We ran r2SCAN meta-GGA on tetragonal La2MgO2Se2 [P4_2/nmc] and found that its formation energy from the elements is -2.9 eV atom⁻¹.

We ran HSE06 hybrid DFT on inverse spinel magnesium gallium oxide [Imma] and found that its calculated Eg^dir is 4.55 eV.

When antifluorite dilithium selenide (110) is calculated with r2SCAN+rVV10, the specific surface energy is 0.6 J m⁻².

When orthorhombic Nb3GaSi [Pmc2_1] is calculated with r2SCAN meta-GGA, the magnetic moment per atom is 0.0 μ_B/atom.